HSE06@PBE predicts that a neutral In-on-Al antisite in InAlN2 (space group Pmc21) (32-atom cell) has a theoretical widest band gap in the vicinity of the Fermi level of 2.213 eV and a theoretical E_LUMO − E_HOMO of 2.213 eV. In experiments on Al0.5In0.5N (alloy, wurtzite, P63mc), the optical gap is 2.56 eV (film, sputtered on sapphire, degenerate n-type 10^20-10^21 cm-3, Burstein-Moss shifted). GW (G0W0 from PBE) predicts that the aluminum indium gallium oxide Al2InGaO6 (space group R3, no. 146) has a theoretical energy gap of 5.0 eV.